DFT results

| crystal | case | theory | remark | result |
|---|---|---|---|---|
| OCH₃-covered SiO₂(101) in the α-cristobalite phase with an areal density of 4.9 OCH₃/nm² | reaction C-H* + RuO4 → C-(RuO4·H)*, supercell area of 1.63 nm² | HSE06-D3(BJ)//r²SCAN+rVV10 | r2SCAN+rVV10 missed its lab check on barriers; its electronic state is in doubt | activation barrier from the adsorbed state 0.93 eV; E_TS relative to the separated reactants 0.44 eV |
| bare Mo(110) slab | reaction InCp → In* + C5H5* (InCp = (cyclopentadienyl)indium) at a full inhibitor layer of aniline (bound by aniline → C6H6N* + ½ H2; 2.6 per nm²), less one molecule per cell,, 1.54 nm² supercell, gas pressure 10 Pa | transition-state theory on rev-vdW-DF2//r²SCAN+rVV10 | not checked against measurements; with estimated vibrations | activation energy of the reaction from the adsorbed state, from the local Arrhenius slope at 250 °C 0.52 eV; log10 of the rate constant from the adsorbed state in s⁻¹ at 250 °C 8.2; log10 of the reverse rate constant in s⁻¹ at 250 °C 8.0; log10 of forward reaction events per site per second at 250 °C, disregarding the reverse reaction 4.2 |
| amorphous MoO₃ (OH coverage 4.1 nm⁻²) as native molybdenum oxide, functionalized via O-H* + MoO₂Br₂ → O-MoO₂Br* + HBr | reaction MoO2Br* + H2 → (MoO2Br·H2)* (with its H-H bond parted), supercell area of 1.46 nm² | HSE06-D3(BJ)//r²SCAN+rVV10 | not checked against measurements; a structure isn't fully relaxed; one patch of a glass that a learned potential made; the path was followed in a higher electronic state; the precursor's own reaction is doubtful | activation barrier from the adsorbed state 1.84 eV; E_TS relative to the separated reactants 1.75 eV |
| amorphous HfO₂ film surface with an areal OH density of 6.7/nm² | reaction [C2H4S2]H* + Hf(NMe2)4 → [C2H4S2]Hf(NMe2)3* + HNMe2 (Hf(NMe2)4 = tetrakis(dimethylamido)hafnium) at a full inhibitor layer of 1,2-ethanedithiol (bound by ethanedithiol + OH* → C2H5S2* + H2O; 3.3 per nm²), 1.19 nm² supercell, gas pressure 10 Pa | transition-state theory on ωB97M-V//r²SCAN+rVV10 | not checked against measurements; one patch of a glass that a learned potential made; with estimated vibrations | activation energy of the reaction from the adsorbed state, from the local Arrhenius slope at 250 °C 0.53 eV; log10 of the rate constant from the adsorbed state in s⁻¹ at 250 °C 8.0; log10 of the reverse rate constant in s⁻¹ at 250 °C 6.0; log10 of the desorption rate constant of the gaseous product in s⁻¹ at 250 °C 12.9; log10 of the reactive sticking probability at 250 °C -3.4 |
| hydroxylated monoclinic ZrO2(-111), with 4.5 bridging OH per nm², carrying the product of O-H* + Ru(cymene)(chd) → O-Ru(cymene)(chd·H)* | reaction Ru(cymene)(chd·H)* + H2 → RuH(cymene)(chd·H)* + H* (with that H on an atom that held the fragment), supercell area of 1.33 nm² | rev-vdW-DF2//r²SCAN+rVV10 | not checked against measurements | ΔE_rxn (separated reactants → adsorbed products) 0.14 eV |
| amorphous Ta₂O₅ surface with 4.7 OH per nm², after Mo(C₆H₆)₂ adsorption via H transfer from O-H* to a C₆H₆ ligand, giving O-Mo(C₆H₆)(C₆H₆·H)* | reaction Mo(C6H6)(C6H6·H)* + H2 → Mo(C6H6·H)(H2)* + C6H6 (with the co-reactant's H-H bond parted), 1.27 nm² supercell, gas pressure 10 Pa | transition-state theory on ωB97M-V//r²SCAN+rVV10 | not checked against measurements; a lower path may exist; from a constrained structure, not a true saddle; one patch of a glass that a learned potential made; the slab has a lower form; with estimated vibrations | activation energy of the reaction from the adsorbed state, from the local Arrhenius slope at 250 °C 1.02 eV; log10 of the rate constant from the adsorbed state in s⁻¹ at 250 °C 1.7; log10 of the reactive sticking probability at 250 °C -11.8 |
| bare Ru(0001) slab | tricarbonyl(trimethylenemethane)ruthenium adsorbed on a full inhibitor layer of (dimethylamino)dimethyl(octyl)silane (bound by SiMe2(nOct)(NMe2) → SiC12H28N* + ½ H2; 1.9 per nm²), less one molecule per cell,, supercell area of 1.57 nm² | r²SCAN+rVV10 | not checked against measurements; it binds more strongly between the inhibitors; the reference layer relaxed to a lower form | ΔE_ads for the molecularly adsorbed state (negative = stable) -0.50 eV |
| clean TiN(100) surface | reaction C2H5S* → C2H5* + S* at a full inhibitor layer of diethyl sulfide (bound by Et2S → C2H5S* + C2H5*; 2.2 per nm²), supercell area of 1.78 nm² | transition-state theory on optB88-vdW//r²SCAN+rVV10 | r2SCAN+rVV10 missed its lab check on layers' densities and losses; the product can fall back, so it assumes a further step that takes 1 s; the products may lie far above their lowest places; the reference surface relaxed to a lower form; with estimated vibrations | log10 of the site-normalized net reaction rate in s⁻¹ at 150 °C, with competing channels neglected -6.9; log10 of the site-normalized net reaction rate in s⁻¹ at 250 °C, with competing channels neglected -5.5; log10 of the site-normalized net reaction rate in s⁻¹ at 350 °C, with competing channels neglected -4.6; log10 of the site-normalized net reaction rate in s⁻¹ at 450 °C, with competing channels neglected -4.0 |
| unpassivated (111)-oriented CoSi₂ with a terminal Si-Co-Si trilayer | tetrakis(dimethylamido)hafnium adsorbed on a full inhibitor layer of butanethiol (bound by BuSH → C4H9S* + H*; 3.6 per nm²), supercell area of 1.10 nm² | transition-state theory on r²SCAN+rVV10 | not checked against measurements; with estimated vibrations | Arrhenius activation energy of molecular desorption at 250 °C 0.74 eV; log10 A (s⁻¹), molecular desorption, 250 °C 19.1; log10 of the rate constant for non-dissociative desorption in s⁻¹ at 150 °C 10.3; log10 of the rate constant for non-dissociative desorption in s⁻¹ at 250 °C 12.0; log10 of the rate constant for non-dissociative desorption in s⁻¹ at 350 °C 13.1 |
| (0001) surface of wurtzite CoO bearing 5.7 bridging OH groups per square nanometre, representing cobalt native oxide | reaction O-[C6H11]* + Hf(NMe2)4 → O-Hf(NMe2)3* + [C6H11]NMe2* (Hf(NMe2)4 = tetrakis(dimethylamido)hafnium) at a full inhibitor layer of 3-hexyne (bound by hexyne + H* → C6H11*; 2.8 per nm²), less one molecule per cell,, supercell area of 1.40 nm² | optB88-vdW//r²SCAN+rVV10 | not checked against measurements; an unconfirmed saddle; this method nearly closes the oxide's gap | E_TS relative to the separated reactants 0.28 eV; activation barrier from the adsorbed state 1.47 eV |
| amorphous TiO₂ film surface with an areal OH density of 4.1/nm² | reaction HfCl4 → HfCl4* (between the inhibitors) at a full inhibitor layer of trimethoxy(propyl)silane (bound by Si(nPr)(OMe)3 + H* → SiC5H13O2* + CH4O; 2.0 per nm²), 1.46 nm² supercell, gas pressure 10 Pa | transition-state theory on rev-vdW-DF2//r²SCAN+rVV10 | not checked against measurements; from a constrained structure, not a true saddle; one patch of a glass that a learned potential made; the product can fall back, so it assumes a further step that takes 1 s; the top may be a constrained point on the way into the layer; with estimated vibrations | log10 of the site-normalized net reaction rate in s⁻¹ at 150 °C, with competing channels neglected 1.9; log10 of the site-normalized net reaction rate in s⁻¹ at 250 °C, with competing channels neglected 1.1; log10 of the site-normalized net reaction rate in s⁻¹ at 350 °C, with competing channels neglected -1.3 |
| AlN(0001), with NH2 on three in four of the top Al atoms and NH3 on the rest, carrying the product of RuCpEt(CO)2 → Ru(C5H5)Et(CO)* + CO | reaction Ru(C5H5)Et(CO)* + H2 → RuHEt(CO)* + CpH, 1.00 nm² supercell, gas pressure 10 Pa | transition-state theory on r²SCAN+rVV10 | not checked against measurements; the polar slab has an unscreened field; the precursor's own reaction is doubtful; with estimated vibrations | base-10 logarithm of the Arrhenius A factor for reaction from the adsorbed precursor state in s⁻¹ at 250 °C 10.3; log10 of the rate constant from the adsorbed state in s⁻¹ at 250 °C 0.5 |
| bare W(110) slab | reaction ZrCp(NMe2)3 → Zr(C5H5)(NMe2)2* + NMe2* (ZrCp(NMe2)3 = (cyclopentadienyl)tris(dimethylamido)zirconium) at a full inhibitor layer of butanethiol (bound by BuSH → C4H9S* + ½ H2; 6.1 per nm²), 1.48 nm² supercell, gas pressure 10 Pa | transition-state theory on r²SCAN+rVV10 | not checked against measurements; a surface atom is drawn up, over an unknown barrier; from a constrained structure, not a true saddle; with estimated vibrations | base-10 logarithm of the Arrhenius A factor for reaction from the adsorbed precursor state in s⁻¹ at 250 °C 8.5; log10 of the rate constant from the adsorbed state in s⁻¹ at 250 °C -85.0 |
| amorphous Si₃N₄ functionalized with fluorine at 4.3 atoms/nm² and NH at 4.3 groups/nm² | reaction N-H* + Ru(PhEt)(Et-chd) → N-Ru(Et-chd)(PhEt·H)* (Ru(PhEt)(Et-chd) = (1-ethyl-1,4-cyclohexadiene)(ethylbenzene)ruthenium), supercell area of 1.16 nm² | HSE06-D3(BJ)//r²SCAN+rVV10 | r2SCAN+rVV10 missed its lab check on barriers; a higher saddle may lie on the way; a lower path may exist; crowded by its periodic images; its edge-sharing tetrahedra may be unusually reactive; one patch of a glass that a learned potential made; the slab has a lower form | activation barrier from the adsorbed state 2.53 eV |
| bare Cu(111) slab | reaction Ta(NMe2)5 → Ta(NMe2)4* + NMe2* (Ta(NMe2)5 = pentakis(dimethylamido)tantalum) at a full inhibitor layer of aniline (bound by aniline → C6H6N* + ½ H2; 5.4 per nm²), 1.48 nm² supercell, gas pressure 10 Pa | transition-state theory on r²SCAN+rVV10 | not checked against measurements; a higher saddle may lie on the way; a product has no bond to the surface, and might desorb; a surface atom is drawn up, over an unknown barrier; an unconfirmed saddle; with estimated vibrations | log10 of the reverse rate constant in s⁻¹ at 250 °C 10.3 |
| bare Pt(111) slab | reaction Ru(acac)3 → C15H20O6Ru* + H* (by C-H scission; Ru(acac)3 = tris(acetylacetonato)ruthenium), 1.67 nm² supercell, gas pressure 10 Pa | transition-state theory on r²SCAN+rVV10 | this method missed its lab check on sticking probabilities | log10 of the reverse rate constant in s⁻¹ at 250 °C -0.9; log10 of the reactive sticking probability at 250 °C 0.0 |